Calculated properties

## AlAu4Zr5 (space group P4/mmm, No. 123)
r²SCAN results
elastic stiffness C11: 132 GPa
elastic stiffness C12: 101 GPa
elastic stiffness C13: 115 GPa
elastic stiffness C33: 189 GPa
elastic stiffness C44: 76.0 GPa
elastic stiffness C66: 37.5 GPa

## BaSeF6 (space group R-3m, No. 166)
r²SCAN results
remark: elastically unstable
elastic stiffness C11: 79.6 GPa
elastic stiffness C12: 33.3 GPa
elastic stiffness C13: 26.1 GPa
elastic stiffness C33: 73.5 GPa
elastic stiffness C44: -1.7 GPa
elastic stiffness C14: -5.3 GPa

## Er4Ba3O9 (space group R32, No. 155)
r²SCAN results
elastic stiffness C11: 203 GPa
elastic stiffness C12: 87.9 GPa
elastic stiffness C13: 60.1 GPa
elastic stiffness C33: 227 GPa
elastic stiffness C44: 44.2 GPa
elastic stiffness C14: -5.7 GPa

## InSbSe (space group Pm, No. 6)
r2SCAN+rVV10 results
elastic stiffness C46: -3.6 GPa

## Al3Fe7 (space group C2/m, No. 12)
r²SCAN results
elastic stiffness C11: 277 GPa
elastic stiffness C12: 141 GPa
elastic stiffness C13: 52.9 GPa
elastic stiffness C22: 174 GPa
elastic stiffness C23: 127 GPa
elastic stiffness C33: 269 GPa

## GaZnSr2 (space group P21/m, No. 11)
r²SCAN results
elastic stiffness C46: 2.7 GPa

## Y2NiPt (space group Pmc21)
r²SCAN results
elastic stiffness C44: 32.6 GPa
elastic stiffness C55: 33.6 GPa
elastic stiffness C66: 41.2 GPa

## Ag2Yb3 (space group P4/mbm, No. 127)
r²SCAN results
elastic stiffness C11: 64.5 GPa
elastic stiffness C12: 29.8 GPa
elastic stiffness C13: 37.2 GPa
elastic stiffness C33: 50.4 GPa
elastic stiffness C44: 26.8 GPa
elastic stiffness C66: 19.3 GPa

## Ga3CoHf4 (space group Pmm2, No. 25)
r²SCAN results
elastic stiffness C44: 80.8 GPa
elastic stiffness C55: 76.4 GPa
elastic stiffness C66: 135 GPa

## HfNi2Pd (space group P4/mmm)
r²SCAN results
elastic stiffness C11: 304 GPa
elastic stiffness C12: 144 GPa
elastic stiffness C13: 151 GPa
elastic stiffness C33: 275 GPa
elastic stiffness C44: 115 GPa
elastic stiffness C66: 80.5 GPa

## C2H12Cl4N4O2OsS2 (space group P-4, No. 81)
r2SCAN+rVV10 results
elastic stiffness C11: 25.2 GPa
elastic stiffness C12: 14.3 GPa
elastic stiffness C13: 10.2 GPa
elastic stiffness C33: 58.6 GPa
elastic stiffness C44: 6.1 GPa
elastic stiffness C66: 10.3 GPa

## Zn3AgF8 (space group Cm, No. 8)
r²SCAN results
elastic stiffness C46: 3.2 GPa

## MgZrRuIr (space group F-43m)
r²SCAN results
elastic stiffness C11: 284 GPa
elastic stiffness C12: 125 GPa
elastic stiffness C44: 81.6 GPa

## C16H14CdN4O2Se2 (space group P21/c)
r2SCAN+rVV10 results
elastic stiffness C11: 31.9 GPa
elastic stiffness C12: 7.2 GPa
elastic stiffness C13: 14.1 GPa
elastic stiffness C22: 11.7 GPa
elastic stiffness C23: 8.0 GPa
elastic stiffness C33: 15.1 GPa

## ordered YAgTe1.5Se0.5 (space group Cm, No. 8)
r2SCAN+rVV10 results
elastic stiffness C44: 28.5 GPa
elastic stiffness C55: 26.2 GPa
elastic stiffness C66: 19.0 GPa
elastic stiffness C15: -0.1 GPa
elastic stiffness C25: -0.1 GPa
elastic stiffness C35: -0.1 GPa

## TiIn2CaO6 (space group R3, No. 146)
r²SCAN results
elastic stiffness C11: 279 GPa
elastic stiffness C12: 148 GPa
elastic stiffness C13: 105 GPa
elastic stiffness C33: 223 GPa
elastic stiffness C44: 60.9 GPa
elastic stiffness C14: 9.4 GPa

## BiIn6Mg2 (space group C2/m, No. 12)
r²SCAN results
elastic stiffness C11: 55.5 GPa
elastic stiffness C12: 40.7 GPa
elastic stiffness C13: 32.8 GPa
elastic stiffness C22: 45.0 GPa
elastic stiffness C23: 47.3 GPa
elastic stiffness C33: 46.7 GPa

## C22H18CoN2O10 (space group P-1, No. 2)
r2SCAN+rVV10 results
elastic stiffness C45: 2.0 GPa
elastic stiffness C46: 9.6 GPa
elastic stiffness C56: 1.1 GPa

## La6GeSe5 (space group C2/m, No. 12)
r2SCAN+rVV10 results
elastic stiffness C11: 121 GPa
elastic stiffness C12: 38.4 GPa
elastic stiffness C13: 56.2 GPa
elastic stiffness C22: 122 GPa
elastic stiffness C23: 56.7 GPa
elastic stiffness C33: 103 GPa

## Al4Rh5Ti (space group P4/mmm, No. 123)
r²SCAN results
elastic stiffness C11: 383 GPa
elastic stiffness C12: 104 GPa
elastic stiffness C13: 160 GPa
elastic stiffness C33: 302 GPa
elastic stiffness C44: 104 GPa
elastic stiffness C66: 104 GPa

## YBa2O3Br (space group P4/nmm, No. 129)
r²SCAN results
elastic stiffness C11: 121 GPa
elastic stiffness C12: 54.8 GPa
elastic stiffness C13: 31.9 GPa
elastic stiffness C33: 75.6 GPa
elastic stiffness C44: 27.3 GPa
elastic stiffness C66: 52.8 GPa

## TiZr6As2 (space group P-62m, No. 189)
r²SCAN results
elastic stiffness C11: 201 GPa
elastic stiffness C12: 88.0 GPa
elastic stiffness C13: 87.0 GPa
elastic stiffness C33: 129 GPa
elastic stiffness C44: 74.3 GPa

## HfP2Se6 (space group R3, No. 146)
r2SCAN+rVV10 results
elastic stiffness C15: 2.6 GPa

## Bi3SbO7 (space group P-1, No. 2)
r²SCAN results
elastic stiffness C11: 155 GPa
elastic stiffness C12: 43.5 GPa
elastic stiffness C13: 57.7 GPa
elastic stiffness C22: 109 GPa
elastic stiffness C23: 70.9 GPa
elastic stiffness C33: 213 GPa